Simulation summary

According to r²SCAN+rVV10, Ba4Ir [I41/amd] has a relative area of the {001} form in the equilibrium morphology of 1 %.
According to DFT (r2SCAN), Li₂CdTiO₄ [I-42m, no. 121] (face: (0 0 1)) has a relative area of the {001} form in the equilibrium morphology of 19 %.
At the DFT (r2SCAN) level, CaTh₃C₂ [I4/mmm, no. 139] (face: (0 0 1)) shows a relative area of the {001} form in the equilibrium morphology of 20 %.
At the r²SCAN+rVV10 level, LiSc₂I₂Br [I4/mmm, no. 139] (face: (0 0 1)) shows a relative area of the {001} form in the equilibrium morphology of 52 %.
At the r²SCAN+rVV10 level, K₂Th₃As₃S₂ [I4/mmm, no. 139] (face: (0 0 1)) shows a relative area of the {001} form in the equilibrium morphology of 58 %.
At the DFT (r2SCAN) level, Nd4Si2O7Se3 [I41/amd] (face: (0 0 1)) shows a relative area of the {001} form in the equilibrium morphology of 14 %.
According to DFT (r2SCAN), Na₂Hf₂As₂O [I4/mmm, no. 139] (face: (0 0 1)) has a relative area of the {001} form in the equilibrium morphology of 59 %.
According to r²SCAN+rVV10, NbNF [P4/mmm, no. 123] (face: (0 0 1)) has a relative area of the {001} form in the equilibrium morphology of 26 %.
According to DFT (r2SCAN), Nd₄Si₂O₇Te₂S [I4₁/amd, no. 141] (face: (0 0 1)) has a relative area of the {001} form in the equilibrium morphology of 6 %.
At the DFT (r2SCAN) level, K₂La₂AlNb₂O₁₀ [I4/mmm, no. 139] (face: (0 0 1)) shows a relative area of the {001} form in the equilibrium morphology of 70 %.
At the DFT (r2SCAN) level, Ti₄TaN₄ [I4/m, no. 87] (face: (0 0 1)) shows a relative area of the {001} form in the equilibrium morphology of 35 %.
At the DFT (r2SCAN) level, Li₂Pt₂B [P4/mbm, no. 127] (face: (0 0 1)) shows a relative area of the {001} form in the equilibrium morphology of 34 %.
According to DFT (r2SCAN), BaIr2GeSi [P4/nmm] (face: (0 0 1)) has a relative area of the {001} form in the equilibrium morphology of 26 %.
According to DFT (r2SCAN), CoO₂ (cobalt dioxide) [P4₂/mnm, no. 136] (face: (0 0 1)) has a relative area of the {001} form in the equilibrium morphology of 0.0 %.
According to DFT (r2SCAN), Nd₂MgGe₂ [P4/mbm, no. 127] (face: (0 0 1)) has a relative area of the {001} form in the equilibrium morphology of 0.0 %.
At the DFT (r2SCAN) level, Pt₂Ag₂B [P4/mbm, no. 127] (face: (0 0 1)) shows a relative area of the {001} form in the equilibrium morphology of 20 %.